Relaxed structures from a DFT study of interstitial H near the interface of orthorhombic HfO2(100) on amorphous SiO2

They can include metastable forms and reference structures, such as a clean host or a free molecule. Learned potentials proposed many of the starting structures, and made any amorphous part.

A periodic cell (HHf50O174Si37, charge -1), relaxed in HSE06:
262
Lattice="11.2608 0 0 0.0512 11.2991 0 0 0 25.829" pbc="T T T"
O 2.879 5.975 0.126
O 9.641 7.953 0.087
O 11.18 10.203 0.057
O 6.736 1.01 0.212
O 4.938 7.574 0.212
O 9.289 1.889 0.253
O 0.36 6.775 0.326
O 7.252 8.763 0.276
O 4.833 4.076 0.399
O 2.465 10.895 0.397
Hf 9.104 4.076 0.9
Hf 2.391 1.838 0.963
Hf 1.101 4.974 0.987
Hf 3.557 9.257 1.066
Hf 11.227 8.565 1.226
Hf 4.599 5.793 1.283
Hf 6.823 10.568 1.333
Hf 10.431 0.637 1.44
Hf 5.885 2.766 1.367
Hf 8.165 7.303 1.509
O 8.804 10.77 1.748
O 4.208 1.605 1.804
O 10.916 3.607 1.784
O 6.552 6.085 1.788
O 1.856 8.417 1.882
O 7.649 3.313 2.422
O 5.201 10.068 2.378
O 0.951 1.093 2.464
O 2.025 3.379 2.459
O 9.02 5.439 2.463
O 3.118 5.562 2.609
O 4.154 7.847 2.645
O 9.856 7.938 2.611
O 11.003 10.204 2.687
O 6.447 0.989 2.764
O 7.392 8.988 2.85
O 5.255 4.07 2.987
O 0.671 6.139 2.951
O 9.766 1.639 3.128
O 2.981 10.695 3.065
H 7.84 6.966 3.473
Hf 4.56 0.51 3.594
Hf 0.249 2.852 3.607
Hf 7.088 5.186 3.611
Hf 2.389 7.301 3.594
Hf 9.232 9.717 3.696
Hf 7.901 1.844 4.015
Hf 3.422 4.072 3.997
Hf 10.186 6.301 4.008
Hf 5.621 8.562 3.95
Hf 1.244 10.856 3.994
O 3.492 1.987 4.479
O 10.308 4.22 4.533
O 5.734 6.494 4.484
O 1.242 8.761 4.508
O 8.1 11.105 4.576
O 0.506 1.308 5.032
O 5.059 10.325 5.011
O 7.264 3.592 5.052
O 2.738 5.822 5.095
O 9.505 8.118 5.071
O 1.671 3.556 5.224
O 3.915 8.08 5.245
O 6.159 1.315 5.335
O 8.478 5.776 5.277
O 10.676 10.359 5.263
O 6.926 8.793 5.65
O 4.633 4.258 5.733
O 0.157 6.531 5.713
O 2.458 11.071 5.737
O 9.118 2.036 5.769
Hf 4.548 6.333 6.247
Hf 0.062 8.605 6.244
Hf 2.294 1.819 6.265
Hf 9.073 4.059 6.295
Hf 6.827 10.866 6.258
Hf 10.314 0.643 6.599
Hf 5.833 2.894 6.641
Hf 1.343 5.135 6.629
Hf 8.086 7.409 6.583
Hf 3.631 9.654 6.597
O 6.388 6.226 7.113
O 1.902 8.543 7.137
O 4.107 1.759 7.197
O 10.9 3.982 7.184
O 8.631 10.808 7.187
O 0.82 1.153 7.589
O 9.857 7.944 7.643
O 5.387 10.219 7.634
O 7.598 3.443 7.719
O 3.125 5.662 7.672
O 8.733 5.681 7.85
O 4.254 7.963 7.849
O 10.988 10.188 7.808
O 1.981 3.393 7.92
O 6.494 1.17 7.963
O 0.757 6.259 8.34
O 7.492 8.55 8.326
O 9.733 1.764 8.428
O 5.232 3.967 8.424
O 3.066 10.791 8.377
Hf 2.486 7.413 8.85
Hf 4.714 0.654 8.928
Hf 0.182 2.886 8.928
Hf 6.913 5.215 8.89
Hf 9.19 9.712 8.859
Hf 1.214 10.795 9.128
Hf 10.164 6.41 9.17
Hf 7.891 1.934 9.33
Hf 3.41 4.039 9.322
Hf 5.673 8.688 9.27
O 5.673 6.597 9.687
O 1.207 8.745 9.656
O 10.277 4.344 9.831
O 3.518 1.969 9.982
O 8.248 11.234 9.967
O 0.632 1.23 10.092
O 2.719 5.829 10.239
O 9.556 8.15 10.227
O 5.147 10.45 10.228
O 10.665 10.354 10.34
O 7.268 3.718 10.396
O 8.374 5.966 10.392
O 3.865 8.186 10.526
O 6.157 1.468 10.606
O 1.593 3.543 10.608
O 4.628 4.307 11.043
O 11.262 6.558 11.008
O 6.967 8.934 10.954
O 9.098 2.217 11.148
O 2.254 10.827 11.107
Hf 4.441 6.396 11.418
Hf 0.118 8.649 11.417
Hf 2.16 1.563 11.485
Hf 9.003 4.274 11.476
Hf 6.704 10.941 11.642
Hf 9.927 0.421 11.652
Hf 1.226 5.265 11.829
Hf 8.197 7.547 11.823
Hf 5.885 3.055 12.076
O 6.357 6.346 12.149
O 1.804 8.23 12.295
Hf 3.331 9.481 12.28
O 10.808 3.994 12.504
O 0.273 1.49 12.59
O 8.426 11.06 12.581
O 2.999 5.804 12.808
O 3.453 1.017 12.94
O 9.863 8.169 12.869
O 10.949 10.303 12.912
O 8.756 5.798 12.97
O 5.155 10.369 13.047
O 6.07 1.275 13.103
O 1.887 3.283 13.242
O 7.445 3.8 13.204
O 4.6 7.723 13.152
Si 0.276 2.875 13.393
O 7.268 8.25 13.537
O 4.529 3.42 13.566
Si 6.08 7.211 13.556
Si 4.771 0.523 13.746
O 0.797 5.843 13.757
Si 10.307 9.269 13.995
Si 7.792 5.146 14.119
O 2.723 9.855 14.165
Si 2.274 6.119 14.295
Si 3.155 3.51 14.357
O 6.46 5.995 14.604
O 0.315 8.724 14.818
O 10.997 2.683 14.854
O 9.179 9.596 15.11
O 2.884 4.884 15.152
O 2.538 7.429 15.175
Si 1.89 8.918 15.158
O 4.743 0.68 15.377
O 2.834 2.351 15.448
O 8.676 4.976 15.459
O 0.372 0.3 15.967
Si 11.019 1.768 16.18
Si 4.073 1.827 16.334
O 9.487 7.344 16.428
O 5.016 3.154 16.506
O 9.467 1.568 16.58
Si 9.191 8.933 16.6
Si 9.377 5.76 16.698
O 1.812 9.522 16.683
O 10.77 5.009 17.046
Si 0.575 10.459 17.132
O 0.537 2.629 17.302
O 7.45 3.07 17.279
O 7.765 9.133 17.4
O 10.428 9.658 17.375
Si 5.994 3.581 17.715
O 3.648 1.394 17.843
Si 8.644 2.164 17.828
Si 11.029 3.803 18.108
O 6.052 5.154 18.117
O 8.588 5.556 18.076
O 0.895 11.292 18.487
O 8.012 0.947 18.664
O 9.675 3.089 18.676
Si 7.05 8.891 18.862
O 5.522 2.75 19.013
Si 7.297 5.792 18.976
O 5.436 9.031 19.145
Si 4.219 1.847 19.31
O 0.637 4.303 19.344
O 7.286 7.361 19.267
O 1.257 6.865 19.674
O 7.761 9.921 19.882
Si 8.405 0.07 19.956
O 0.547 9.337 20.035
Si 0.322 10.914 19.95
O 10.031 11.221 20.028
O 4.679 0.534 20.101
O 3.266 2.655 20.357
O 7.431 5.035 20.386
Si 1.133 5.411 20.376
O 3.07 8.678 20.387
Si 1.531 8.2 20.552
Si 4.674 8.757 20.576
O 2.601 5.073 20.919
O 0.96 0.432 21.138
O 5.056 4.332 21.197
O 7.964 0.87 21.257
O 5.199 7.418 21.315
Si 3.543 3.883 21.419
Si 4.659 0.168 21.682
Si 6.562 4.592 21.671
O 0.15 5.517 21.659
O 5.044 9.901 21.662
O 1.037 7.931 22.07
O 7.214 3.24 22.235
O 3.237 0.424 22.332
Si 7.213 1.647 22.419
O 5.714 1.063 22.506
Si 1.67 0.649 22.559
O 6.496 5.748 22.8
Si 0.43 6.62 22.826
Si 5.464 6.998 22.863
O 3.348 3.64 23.009
O 1.37 2.125 23.145
O 4.081 6.656 23.597
O 10.348 6.785 23.692
O 6.17 8.187 23.721
O 1.239 10.864 23.666
O 8.039 1.363 23.776
O 1.615 6.206 23.817
Si 2.492 2.83 24.132
Si 2.831 6.929 24.626
O 3.29 1.711 24.946
O 2.681 8.454 25.117
Si 5.886 8.61 25.24
Si 7.882 1.861 25.282
Si 10.136 6.439 25.285
Si 1.161 11.04 25.256
O 1.869 3.562 25.492
O 10.655 4.8 25.511
O 7.39 3.364 25.619
O 5.221 10.034 25.627
O 0.604 1.211 25.758
O 8.595 5.876 25.792

A periodic cell (HHf50O174Si37, charge -2, net moment 1 μB), relaxed in HSE06:
262
Lattice="11.2608 0 0 0.0512 11.2991 0 0 0 25.829" pbc="T T T"
O 11.184 10.203 0.043
O 2.889 5.977 0.123
O 9.657 7.956 0.056
O 6.749 1.004 0.188
O 9.302 1.886 0.242
O 4.941 7.589 0.228
O 0.37 6.774 0.307
O 7.259 8.792 0.258
O 4.876 4.107 0.369
O 2.467 10.901 0.384
Hf 9.102 4.088 0.895
Hf 2.393 1.834 0.955
Hf 1.107 4.978 0.991
Hf 3.561 9.284 1.112
Hf 11.238 8.562 1.214
Hf 5.889 2.772 1.346
Hf 4.612 5.801 1.29
Hf 6.838 10.58 1.325
Hf 10.442 0.628 1.432
Hf 8.181 7.318 1.484
O 8.807 10.758 1.744
O 4.218 1.611 1.777
O 10.906 3.64 1.788
O 6.544 6.162 1.834
O 1.863 8.41 1.874
O 0.958 1.096 2.441
O 7.657 3.312 2.386
O 2.015 3.38 2.432
O 5.244 10.052 2.388
O 8.981 5.473 2.468
O 3.12 5.561 2.595
O 9.875 7.935 2.594
O 6.453 0.996 2.736
O 4.152 7.853 2.686
O 11.014 10.203 2.676
O 0.678 6.139 2.931
O 7.428 8.892 2.869
O 5.255 4.08 2.957
O 3.002 10.686 3.011
O 9.78 1.646 3.1
Hf 4.583 0.511 3.592
Hf 0.242 2.861 3.608
Hf 7.106 5.167 3.595
Hf 2.384 7.284 3.601
Hf 9.242 9.711 3.702
Hf 7.919 1.838 4
Hf 3.408 4.063 3.98
Hf 10.188 6.313 4.01
Hf 5.645 8.561 3.977
Hf 1.266 10.862 3.981
O 3.468 1.971 4.428
O 10.295 4.238 4.518
O 5.82 6.491 4.535
O 1.285 8.774 4.502
O 8.114 11.121 4.541
O 0.523 1.31 5.002
O 7.314 3.571 5.012
O 5.055 10.328 4.992
O 2.742 5.827 5.089
O 9.537 8.131 5.052
O 1.664 3.561 5.207
O 8.444 5.838 5.242
O 10.699 10.367 5.243
O 6.171 1.341 5.306
O 3.988 8.039 5.308
O 7.004 8.879 5.599
O 9.151 2.049 5.745
O 4.564 4.213 5.694
O 0.172 6.536 5.698
O 2.47 11.07 5.712
Hf 0.079 8.617 6.234
Hf 2.324 1.82 6.252
Hf 9.045 4.089 6.278
Hf 4.615 6.27 6.255
Hf 6.839 10.908 6.257
Hf 10.336 0.662 6.586
Hf 1.357 5.138 6.631
Hf 8.098 7.496 6.593
Hf 3.627 9.637 6.603
Hf 5.886 2.954 6.662
H 6.477 4.782 6.813
O 1.881 8.536 7.135
O 4.12 1.765 7.174
O 10.883 3.987 7.165
O 8.667 10.842 7.158
O 6.296 6.787 7.319
O 0.847 1.168 7.561
O 9.883 7.956 7.64
O 5.392 10.204 7.573
O 3.155 5.659 7.679
O 7.755 3.318 7.81
O 8.677 5.709 7.782
O 11.03 10.201 7.788
O 6.508 1.151 7.946
O 1.978 3.406 7.912
O 4.147 8.041 7.945
O 0.746 6.241 8.334
O 7.572 8.705 8.342
O 3.072 10.816 8.354
O 9.785 1.685 8.461
O 5.217 3.875 8.481
Hf 6.847 5.177 8.741
Hf 9.244 9.768 8.85
Hf 4.728 0.647 8.898
Hf 0.176 2.88 8.908
Hf 2.462 7.405 8.879
Hf 1.238 10.806 9.121
Hf 10.134 6.409 9.153
Hf 5.72 8.604 9.193
Hf 7.906 1.925 9.346
Hf 3.385 4.024 9.347
O 5.646 6.527 9.717
O 1.214 8.761 9.668
O 10.26 4.34 9.801
O 3.52 1.95 9.98
O 8.278 11.22 9.999
O 0.681 1.237 10.069
O 5.208 10.405 10.133
O 9.561 8.172 10.217
O 2.707 5.822 10.255
O 10.698 10.378 10.35
O 7.241 3.733 10.399
O 8.38 5.977 10.359
O 6.156 1.447 10.589
O 1.589 3.546 10.604
O 3.866 8.164 10.593
O 11.252 6.559 10.981
O 6.94 8.884 10.967
O 4.585 4.274 11.076
O 2.291 10.818 11.116
O 9.09 2.22 11.152
Hf 8.98 4.286 11.442
Hf 4.45 6.375 11.438
Hf 0.1 8.654 11.409
Hf 2.17 1.556 11.48
Hf 6.687 10.9 11.604
Hf 9.887 0.412 11.657
Hf 1.212 5.271 11.822
Hf 8.191 7.534 11.806
Hf 5.889 3.046 12.057
O 6.364 6.318 12.169
O 1.762 8.215 12.321
Hf 3.318 9.431 12.278
O 10.802 3.992 12.476
O 0.262 1.484 12.569
O 8.398 11.031 12.585
O 2.976 5.802 12.818
O 9.858 8.158 12.867
O 10.929 10.304 12.917
O 3.443 1.045 12.963
O 8.762 5.785 12.959
O 5.124 10.366 13.011
O 6.067 1.262 13.083
O 1.884 3.277 13.232
O 7.45 3.782 13.206
O 4.605 7.689 13.199
Si 0.27 2.874 13.36
O 7.277 8.228 13.548
O 4.545 3.423 13.584
Si 6.092 7.187 13.574
Si 4.767 0.521 13.727
O 0.772 5.829 13.761
Si 10.292 9.263 13.989
Si 7.804 5.127 14.109
O 2.722 9.83 14.181
Si 3.155 3.502 14.344
Si 2.248 6.104 14.3
O 6.484 5.974 14.625
O 10.998 2.686 14.829
O 0.292 8.732 14.835
O 9.161 9.593 15.105
O 2.864 4.868 15.153
O 2.498 7.408 15.198
Si 1.873 8.906 15.164
O 4.754 0.669 15.365
O 2.84 2.346 15.447
O 8.702 4.965 15.449
O 0.374 0.301 15.951
Si 11.031 1.774 16.152
Si 4.084 1.817 16.318
O 9.482 7.344 16.435
O 5.031 3.141 16.506
O 9.479 1.576 16.561
Si 9.18 8.933 16.59
Si 9.383 5.757 16.689
O 1.793 9.516 16.694
O 10.782 5.021 17.049
Si 0.558 10.463 17.12
O 0.549 2.636 17.276
O 7.465 3.064 17.286
O 7.754 9.132 17.393
O 10.407 9.671 17.372
Si 6.006 3.569 17.713
O 3.663 1.384 17.834
Si 8.667 2.159 17.819
Si 11.047 3.803 18.094
O 6.058 5.141 18.122
O 8.592 5.546 18.068
O 0.809 0.015 18.473
O 8.053 0.929 18.648
O 9.697 3.083 18.669
Si 7.049 8.885 18.855
O 5.539 2.735 19.012
Si 7.306 5.785 18.971
O 5.438 9.023 19.146
Si 4.231 1.838 19.299
O 0.659 4.295 19.332
O 7.291 7.355 19.258
O 1.271 6.861 19.66
O 7.758 9.916 19.877
Si 0.327 10.913 19.943
Si 8.413 0.06 19.954
O 0.577 9.338 19.997
O 4.685 0.525 20.095
O 10.033 11.189 20.076
O 3.282 2.652 20.348
O 7.445 5.04 20.388
Si 1.154 5.406 20.362
O 3.082 8.669 20.393
Si 1.541 8.197 20.537
Si 4.685 8.753 20.581
O 2.627 5.074 20.894
O 0.979 0.429 21.122
O 7.95 0.881 21.234
O 5.072 4.328 21.194
O 5.214 7.418 21.322
Si 3.558 3.881 21.409
O 0.178 5.508 21.649
Si 4.668 0.169 21.679
Si 6.574 4.598 21.675
O 5.058 9.902 21.661
O 1.024 7.936 22.047
O 7.227 3.245 22.237
O 3.245 0.421 22.325
Si 7.22 1.651 22.414
O 5.719 1.071 22.501
Si 1.679 0.65 22.551
O 6.505 5.754 22.802
Si 0.442 6.618 22.816
Si 5.472 7.004 22.875
O 3.35 3.643 22.995
O 1.377 2.128 23.127
O 4.089 6.66 23.604
O 10.354 6.772 23.67
O 6.166 8.198 23.73
O 1.242 10.864 23.651
O 8.056 1.356 23.76
O 1.633 6.226 23.803
Si 2.495 2.833 24.124
Si 2.839 6.944 24.637
O 3.297 1.712 24.928
O 2.689 8.468 25.122
Si 1.165 11.039 25.245
Si 7.9 1.859 25.269
Si 10.146 6.436 25.27
Si 5.878 8.629 25.251
O 1.876 3.564 25.48
O 10.663 4.799 25.498
O 7.404 3.361 25.59
O 5.21 10.05 25.635
O 0.607 1.212 25.738
O 8.601 5.873 25.77
